crystal & method & remark & reaction threshold energy from thermochemistry at 0 K [eV] \\
\hline
WHCl4⁻ + H dissociation channel of electron attachment to an isolated WH2Cl4 molecule & PBE0-D3(BJ)//ωB97X-D3(BJ) & not checked against measurements & -1.10 \\
the gas-phase dissociative ionization e⁻ + TiF4(OH2) → TiF4 + H2O⁺ + 2 e⁻ & r²SCAN-D4//ωB97X-D3(BJ) & not checked against measurements & 12.85 \\